{"compound": "amorphous oxide of In and Ga in the atomic ratio 2:1", "system": "O atom (bonded to 2 In and 1 Ga; to 4 In without the defect; 3.55 Å from the defect) at interstitial H (charge -1; as a hydroxyl; nearest metals In at 2.4 Å, In at 2.5 Å, In at 2.5 Å, In at 2.6 Å and Ga at 3.0 Å)", "method": "LAK on r2SCAN geometries", "remark": "such values missed their lab check; a learned potential made the glass; metals trap two of the electrons, and in HSE06 such forms are almost never as stable as charge +1; includes a lasting rearrangement of the glass", "electric quadrupole coupling constant C_Q of the O-17 nucleus [MHz]": 4.10}
{"compound": "amorphous In-Ga-Zn oxide (In:Ga:Zn = 2:3:1)", "system": "O atom (bonded to 1 In and 2 Ga at 1.80 to 2.15 Å), defect-free, quenched sample 3", "method": "HSE06 on r2SCAN geometries", "remark": "such values missed their lab check; a learned potential made the glass", "electric quadrupole coupling constant C_Q of the O-17 nucleus [MHz]": 4.24}
{"compound": "amorphous Ga-Zn oxide (Ga:Zn = 2:1)", "system": "O atom (bonded to 2 Ga and 1 Zn; 3.20 Å from the defect) at interstitial H (charge -1; as a hydroxyl; nearest metals Zn at 2.3 Å, Ga at 2.5 Å, Ga at 3.1 Å, Zn at 3.4 Å and Ga at 3.4 Å)", "method": "r²SCAN", "remark": "such values missed their lab check; a learned potential made the glass; metals trap two of the electrons", "electric quadrupole coupling constant C_Q of the O-17 nucleus [MHz]": 5.14, "electric-field-gradient (EFG) asymmetry η": 0.40}
{"compound": "amorphous oxide of In and Ga in the atomic ratio 1:5", "system": "O atom (neighbours Ga at 1.87 Å (which has 4 O), Ga at 1.91 Å (3 O), In at 2.20 Å (6 O); 1.95 Å from the defect) at an O vacancy holding one H (charge -1; as H on metal; the missing O was bonded to 3 Ga; nearest metals Ga at 1.6 Å, Ga at 1.8 Å, Ga at 2.5 Å, Ga at 3.4 Å and Ga at 3.6 Å)", "method": "LAK on r2SCAN geometries", "remark": "such values missed their lab check; a learned potential made the glass; metals trap two of the electrons, and in HSE06 such forms are almost never as stable as charge +1", "electric quadrupole coupling constant C_Q of the O-17 nucleus [MHz]": 4.65, "electric-field-gradient (EFG) asymmetry η": 0.30}
{"compound": "amorphous-phase InGaZnO4", "system": "O atom (bonded to 1 In, 1 Ga and 2 Zn; 3.98 Å from the defect) at an O vacancy with one H 2.3 Å away (charge -1; as H on metal; the missing O was bonded to 3 In and 1 Ga; the metals nearest to the vacant site are In at 1.9 Å, In at 1.9 Å, Ga at 2.1 Å, In at 2.6 Å and Ga at 3.6 Å)", "method": "LAK on r2SCAN geometries", "remark": "such values missed their lab check; a learned potential made the glass; it may ionize in a larger cell; metals trap two of the electrons, and in HSE06 such forms are almost never as stable as charge +1", "electric quadrupole coupling constant C_Q of the O-17 nucleus [MHz]": 2.10}
{"compound": "amorphous Ga2O3", "system": "O atom (bonded to 3 Ga; 3.04 Å from the defect) at interstitial H (charge +1; as a hydroxyl; nearest metals Ga at 2.3 Å, Ga at 2.4 Å, Ga at 2.7 Å, Ga at 2.7 Å and Ga at 3.0 Å)", "method": "HSE06 on r2SCAN geometries", "remark": "such values missed their lab check; a learned potential made the glass", "electric quadrupole coupling constant C_Q of the O-17 nucleus [MHz]": 3.39}
{"compound": "amorphous In-Ga-Zn oxide (In:Ga:Zn = 1:4:1)", "system": "O atom (bonded to 1 In and 3 Ga; 2.48 Å from the defect) at an O vacancy holding one H (charge -1; as H on metal; the missing O was bonded to 1 In, 1 Ga and 2 Zn; nearest metals Zn at 1.9 Å, Zn at 2.0 Å, Ga at 2.2 Å, In at 2.2 Å and Ga at 3.4 Å)", "method": "LAK on r2SCAN geometries", "remark": "such values missed their lab check; a learned potential made the glass; metals trap two of the electrons, and in HSE06 such forms are almost never as stable as charge +1; includes a lasting rearrangement of the glass", "electric quadrupole coupling constant C_Q of the O-17 nucleus [MHz]": 4.02}
{"compound": "amorphous In-Ga-Zn oxide (In:Ga:Zn = 3:2:1)", "system": "O atom (bonded to 2 In and 1 Ga; 3.14 Å from the defect) at interstitial H (charge -1; as a hydroxyl; nearest metals Ga at 2.6 Å, In at 2.7 Å, In at 2.8 Å, In at 3.0 Å and In at 3.4 Å)", "method": "r²SCAN", "remark": "such values missed their lab check; a learned potential made the glass; it may ionize in a larger cell; metals trap two of the electrons, and in HSE06 such forms are almost never as stable as charge +1", "electric quadrupole coupling constant C_Q of the O-17 nucleus [MHz]": 6.06, "electric-field-gradient (EFG) asymmetry η": 0.44}
{"compound": "amorphous indium gallium zinc oxide with an atomic ratio of In:Ga:Zn = 1:2:1", "system": "O atom (bonded to 3 Ga; 3.59 Å from the defect) at interstitial H (charge -1; as a hydroxyl; nearest metals Ga at 2.4 Å, Zn at 2.6 Å, In at 3.0 Å, Ga at 3.1 Å and Ga at 3.5 Å)", "method": "HSE06 on r2SCAN geometries", "remark": "such values missed their lab check; a learned potential made the glass; it may ionize in a larger cell; metals trap two of the electrons, and in HSE06 such forms are almost never as stable as charge +1", "electric quadrupole coupling constant C_Q of the O-17 nucleus [MHz]": 4.61}
{"compound": "amorphous indium gallium zinc oxide with an atomic ratio of In:Ga:Zn = 5:1:6", "system": "O atom (bonded to 1 In and 3 Zn; 2.86 Å from the defect) at interstitial H (charge -1; as H on metal; nearest metals Zn at 1.7 Å, In at 1.9 Å, Zn at 2.2 Å, Zn at 3.3 Å and In at 3.5 Å)", "method": "r²SCAN", "remark": "such values missed their lab check; a learned potential made the glass; usually not the lowest form at this charge", "electric quadrupole coupling constant C_Q of the O-17 nucleus [MHz]": -1.84, "electric-field-gradient (EFG) asymmetry η": 0.76}
{"compound": "amorphous indium gallium zinc oxide with an atomic ratio of In:Ga:Zn = 10:1:1", "system": "O atom (bonded to 3 In and 1 Zn; 2.66 Å from the defect) at interstitial H (charge -1; as a hydroxyl; nearest metals In at 2.4 Å, In at 2.7 Å, In at 2.8 Å, Ga at 2.9 Å and In at 3.4 Å)", "method": "HSE06 on r2SCAN geometries", "remark": "such values missed their lab check; a learned potential made the glass; the structure isn't a minimum in HSE06; it may ionize in a larger cell; metals trap two of the electrons, and in HSE06 such forms are almost never as stable as charge +1; includes a lasting rearrangement of the glass", "electric quadrupole coupling constant C_Q of the O-17 nucleus [MHz]": -2.42}
{"compound": "amorphous oxide of In and Ga in the atomic ratio 1:2", "system": "O atom (bonded to 1 In and 2 Ga at 1.85 to 2.09 Å), melt-quench model no. 7, without defects", "method": "r²SCAN", "remark": "such values missed their lab check; a learned potential made the glass", "electric quadrupole coupling constant C_Q of the O-17 nucleus [MHz]": 6.14, "electric-field-gradient (EFG) asymmetry η": 0.41}
{"compound": "amorphous oxide of Ga and Zn in the atomic ratio 5:1", "system": "O atom (bonded to 3 Ga at 1.86 to 1.92 Å) (the lower in coupling of 2 such), melt-quench model no. 3, without defects", "method": "HSE06 on r2SCAN geometries", "remark": "such values missed their lab check; a learned potential made the glass", "electric quadrupole coupling constant C_Q of the O-17 nucleus [MHz]": 4.25}
{"compound": "amorphous oxide of In and Ga in the atomic ratio 3:1", "system": "O atom (bonded to 4 In; to 3 In without the defect; 3.58 Å from the defect) at interstitial H (charge -1; as a hydroxyl; nearest metals In at 2.6 Å, In at 2.6 Å, In at 2.9 Å, In at 3.2 Å and In at 3.5 Å)", "method": "HSE06 on r2SCAN geometries", "remark": "such values missed their lab check; a learned potential made the glass; metals trap two of the electrons, and in HSE06 such forms are almost never as stable as charge +1", "electric quadrupole coupling constant C_Q of the O-17 nucleus [MHz]": 1.66}
{"compound": "amorphous oxide of In and Zn in the atomic ratio 1:5", "system": "O atom (bonded to 2 In and 3 Zn at 2.03 to 2.42 Å), melt-quench model no. 5, without defects", "method": "r²SCAN", "remark": "such values missed their lab check; a learned potential made the glass", "electric quadrupole coupling constant C_Q of the O-17 nucleus [MHz]": -1.70, "electric-field-gradient (EFG) asymmetry η": 0.72}
{"compound": "amorphous indium gallium zinc oxide with an atomic ratio of In:Ga:Zn = 4:1:1", "system": "O atom (bonded to 3 In and 1 Zn; 3.85 Å from the defect) at an O vacancy with one H 4.2 Å away (charge -1; as H on metal; the missing O was bonded to 1 In and 2 Ga; the metals nearest to the vacant site are Zn at 1.7 Å, In at 1.8 Å, In at 2.3 Å, In at 2.4 Å and Ga at 3.5 Å)", "method": "HSE06 on r2SCAN geometries", "remark": "such values missed their lab check; a learned potential made the glass; metals trap two of the electrons, and in HSE06 such forms are almost never as stable as charge +1", "electric quadrupole coupling constant C_Q of the O-17 nucleus [MHz]": -2.37}
{"compound": "amorphous oxide of In and Zn in the atomic ratio 1:2", "system": "O atom (bonded to 2 In and 2 Zn; to 2 In and 3 Zn without the defect; 2.68 Å from the defect) at interstitial H (charge -1; as a hydroxyl; nearest metals Zn at 2.4 Å, Zn at 2.5 Å, In at 2.9 Å, Zn at 3.0 Å and In at 3.1 Å)", "method": "LAK on r2SCAN geometries", "remark": "such values missed their lab check; a learned potential made the glass; it may ionize in a larger cell; metals trap two of the electrons, and in HSE06 such forms are almost never as stable as charge +1; includes a lasting rearrangement of the glass", "electric quadrupole coupling constant C_Q of the O-17 nucleus [MHz]": 1.26}
{"compound": "amorphous oxide of In and Zn in the atomic ratio 2:1", "system": "O atom (bonded to 2 In and 1 Zn; 3.02 Å from the defect) at interstitial H (charge +1; as a hydroxyl; nearest metals Zn at 2.5 Å, In at 2.6 Å, In at 2.7 Å, In at 3.1 Å and Zn at 3.1 Å)", "method": "LAK on r2SCAN geometries", "remark": "such values missed their lab check; a learned potential made the glass; includes a lasting rearrangement of the glass", "electric quadrupole coupling constant C_Q of the O-17 nucleus [MHz]": 5.37}
{"compound": "amorphous oxide of In and Ga in the atomic ratio 1:1", "system": "O atom (bonded to 2 In and 1 Ga at 1.83 to 2.14 Å), melt-quench model no. 6, without defects", "method": "r²SCAN", "remark": "such values missed their lab check; a learned potential made the glass", "electric quadrupole coupling constant C_Q of the O-17 nucleus [MHz]": 4.23, "electric-field-gradient (EFG) asymmetry η": 0.72}
{"compound": "amorphous oxide of Ga and Zn in the atomic ratio 1:2", "system": "O atom (bonded to 2 Ga and 1 Zn; 2.77 Å from the defect) at an O vacancy holding one H (charge +1; as H on metal; the missing O was bonded to 3 Ga; nearest metals Ga at 1.8 Å, Ga at 1.9 Å, Ga at 2.5 Å, Zn at 3.4 Å and Zn at 3.6 Å)", "method": "LAK on r2SCAN geometries", "remark": "such values missed their lab check; a learned potential made the glass; includes a lasting rearrangement of the glass", "electric quadrupole coupling constant C_Q of the O-17 nucleus [MHz]": 4.88}
{"compound": "amorphous In-Zn oxide (In:Zn = 5:1)", "system": "O atom (bonded to 4 In at 2.11 to 2.35 Å), defect-free, quenched sample 3", "method": "r²SCAN", "remark": "such values missed their lab check; a learned potential made the glass", "electric quadrupole coupling constant C_Q of the O-17 nucleus [MHz]": 2.77, "electric-field-gradient (EFG) asymmetry η": 0.52}
{"compound": "amorphous indium gallium zinc oxide with an atomic ratio of In:Ga:Zn = 2:1:3", "system": "O atom (bonded to 4 In; 3.67 Å from the defect) at an O vacancy (charge 0; the missing O was bonded to 1 In and 2 Zn; nearest metals Zn at 1.2 Å, In at 1.8 Å, Zn at 2.5 Å, Zn at 3.3 Å and Zn at 3.3 Å)", "method": "r²SCAN", "remark": "such values missed their lab check; a learned potential made the glass", "electric quadrupole coupling constant C_Q of the O-17 nucleus [MHz]": -3.45, "electric-field-gradient (EFG) asymmetry η": 0.56}
{"compound": "amorphous-phase In2O3", "system": "O atom (neighbours In at 2.11 Å (which has 6 O), In at 2.13 Å (6 O), In at 2.20 Å (5 O), In at 2.35 Å (6 O); 2.3 Å from the defect) at an O vacancy (charge +2; the missing O was bonded to 4 In; nearest metals In at 2.1 Å, In at 2.3 Å, In at 2.6 Å, In at 2.7 Å and In at 3.3 Å)", "method": "HSE06 on r2SCAN geometries", "remark": "such values missed their lab check; a learned potential made the glass", "electric quadrupole coupling constant C_Q of the O-17 nucleus [MHz]": 0.81, "electric-field-gradient (EFG) asymmetry η": 0.28}
{"compound": "amorphous In-Ga-Zn oxide (In:Ga:Zn = 1:3:2)", "system": "O atom (bonded to 3 Ga; to 1 In and 2 Ga without the defect; 2.54 Å from the defect) at interstitial H (charge -1; as H on metal; nearest metals Ga at 1.8 Å, In at 1.9 Å, Ga at 3.1 Å, Ga at 3.3 Å and Ga at 3.3 Å)", "method": "LAK on r2SCAN geometries", "remark": "such values missed their lab check; a learned potential made the glass; usually not the lowest form at this charge; includes a lasting rearrangement of the glass", "electric quadrupole coupling constant C_Q of the O-17 nucleus [MHz]": 3.24}